Simulation summary

gaseous SiMe2(tBu), name: (tert-butyl)dimethylsilicon by binary-encounter-Bethe (BEB) theory on Hartree-Fock orbitals with an ωB97M-V threshold (remark: this method missed its lab check) => maximum total electron-impact ionization cross section 20.1 Å²
surface reaction Si₃H₈* → SiH₃SiH₂SiH₂* + H* on silicon-terminated CoSi₂(111) precovered with 3.6 CO/nm², surface cell area 1.12 nm² by RPBE//rev-vdW-DF2 (remark: not checked against measurements) => energy change of the surface reaction, each species adsorbed on its own -0.25 eV
hydrogenated amorphous Si network (H₁₂Si₁₀₈) in which 10% of the atoms are H, reaction Si-Si + H2S → Si-SH + H-Si of one molecule with one Si-Si bond, at one 2.29 Å bond picked as typical, with the attacked Si bonded to 1 H and 3 Si, and the leaving Si to 4 Si at angles of 103°, 113° and 123° to the bond, before the molecule comes by r2SCAN+rVV10 (remark: a learned potential made the glass) => atoms-in-molecules (AIM) charge on the Si undergoing attack 0.36 e, AIM charge on the departing silicon atom -0.02 e
hydroxylated (111)-oriented slab of bixbyite In₂O₃ with 3.4 bridged OH groups per nm², C atom (in C9H17N2Zr; bonded to H, 2 C and Zr; one of 5 alike) of the adsorbed product of the step O-H* + ZrCp(NMe2)3 → O-Zr(C5H5)(NMe2)2* + HNMe2, surface coverage 0.56 nm⁻² by r2SCAN ΔSCF on r2SCAN+rVV10 geometries (remark: its lab check passed, but had no case like this; the product may have lower forms) => E_B(C 1s) (adsorbate-free surface E_vac = 0, calibrated to one experimental line) 289.50 eV